First-principles data

At the r2SCAN+rVV10 level, RbNaTcBr$_6$ in P$\bar{3}$1c shows a density-of-states mass of conduction electrons of 8.7 m_e, an effective conduction band density of states (300 K) of 6.4e+20 cm⁻³, a separation between the lowest conduction band and the next one of the same spin of 0.00 eV, a hole effective mass m$_p$* of 14 m_e, a density of states effective mass of holes of 11 m_e and an effective density of states in the valence band at 300 K of 8.7e+20 cm⁻³.